Pr2Zn17 in R-3m was studied in r2SCAN, where its elastic constant (C11) equals 175 GPa, its elastic constant (C12) equals 56.4 GPa, its elastic constant (C13) equals 42.3 GPa, its elastic constant (C33) equals 185 GPa, its elastic constant (C44) equals 60.8 GPa and its elastic constant (C14) equals -1.9 GPa.